{"formula": "tetragonal MgBeF4", "sg": "I-4, no. 82", "xc": "PBE", "mass per unit volume [g/cm³]": 1.49, "energy relative to competing phases [meV atom⁻¹]": 53, "cohesion energy [eV/atom]": 4.98}
{"formula": "hexagonal CsNaS", "sg": "P6_3/mmc, no. 194", "xc": "r²SCAN", "mass per unit volume [g/cm³]": 3.22, "cohesion energy [eV/atom]": 2.79}
{"formula": "tetragonal Ti2MnRh", "sg": "P4/mmm, no. 123", "case": "no spin", "xc": "r²SCAN", "mass per unit volume [g/cm³]": 7.65, "cohesion energy [eV/atom]": 5.09, "DOS at the Fermi level [per eV per atom]": 0.191}
{"formula": "LuYOs6B4", "sg": "P6/mmm", "xc": "r²SCAN", "mass per unit volume [g/cm³]": 15.17, "energy relative to competing phases [meV atom⁻¹]": 86, "cohesion energy [eV/atom]": 7.20, "DOS at the Fermi level [per eV per atom]": 0.47}
{"formula": "rhombohedral Cs2KPd3Tl4", "sg": "R3m, no. 160", "xc": "r²SCAN", "mass per unit volume [g/cm³]": 5.81, "cohesion energy [eV/atom]": 2.45, "DOS at the Fermi level [per eV per atom]": 0.92}
{"formula": "orthorhombic Ta3BeB8", "sg": "Fmm2, no. 42", "xc": "r²SCAN", "mass per unit volume [g/cm³]": 9.92, "energy relative to competing phases [meV atom⁻¹]": 108, "cohesion energy [eV/atom]": 6.94, "DOS at the Fermi level [per eV per atom]": 0.19}
{"formula": "orthorhombic Ca3AlAs3", "sg": "Pnma, no. 62", "xc": "r2SCAN+rVV10", "mass per unit volume [g/cm³]": 3.64, "energy relative to competing phases [meV atom⁻¹]": -28, "cohesion energy [eV/atom]": 4.07}
{"formula": "tetragonal NiW2O6", "sg": "P4_2/mnm, no. 136", "xc": "r²SCAN", "mass per unit volume [g/cm³]": 9.03}
{"formula": "LuTaO4", "sg": "I41/amd", "xc": "r²SCAN", "mass per unit volume [g/cm³]": 8.26, "cohesion energy [eV/atom]": 7.31, "expt.": "LuTaO4 (phase not stated): density = 9.75 g/cm³"}
{"formula": "Mg2Cr(PO4)2", "sg": "P21/c", "xc": "r2SCAN+U", "mass per unit volume [g/cm³]": 2.82, "energy relative to competing phases [meV atom⁻¹]": 26}
{"formula": "rhombohedral Hf2PTe2", "sg": "R-3m, no. 166", "xc": "HSE06+D3", "mass per unit volume [g/cm³]": 9.32, "energy relative to competing phases [meV atom⁻¹]": -15}
{"formula": "tetragonal Th2NiC2", "sg": "I4/mmm, no. 139", "xc": "r²SCAN", "mass per unit volume [g/cm³]": 10.40, "energy relative to competing phases [meV atom⁻¹]": -60, "cohesion energy [eV/atom]": 6.82, "DOS at the Fermi level [per eV per atom]": 0.26}